r2SCAN gives a Ga atom (bonded to 4 O; 2.87 Å from the defect) at interstitial H (charge -1; as H on metal; nearest metals In at 1.7 Å, Ga at 1.9 Å, Ga at 2.9 Å, In at 3.4 Å and In at 3.5 Å) in amorphous InGaZnO4 (remark: such values missed their lab check; a learned potential made the glass; usually not the lowest form at this charge) a NQCC C_Q for Ga-71 of 18.9 MHz and an asymmetry parameter η of the electric field gradient tensor of 0.22.